ScAl2InN4 [Pmmm] by DFT (LDA) (remark: doubtful: the cell and its end members may not have kept one structure) => ΔH_mix relative to Sc3InN4 (Pmmm) and Al3InN4 (Pmmm) 119.6 meV per atom